Calculated properties

| compound | symmetry | case | theory | total spin magnetic moment of the cell [μB] | highest spin magnetic moment among all atomic sites [μB] |
|---|---|---|---|---|---|
| α-cristobalite SiO2 | P41212 | Ga substituting for Si, 1 in 8 | DFT-PBE | 1 | 0.110 |